* HfGeSi4N8 (No. 6): SevenNet-l3i5+D3(BJ) (machine-learned potential) lowest zone-center optical phonon frequency (negative if imaginary) 58.52 cm^-1
* MoCoAl10 (No. 148), under uniaxial strain of -1.5% in the [1-100] direction: MACE-MPA-0 (machine-learned potential) E_strain 1.389 meV atom⁻¹, applied uniaxial stress (σ > 0 for tension) -2.054 GPa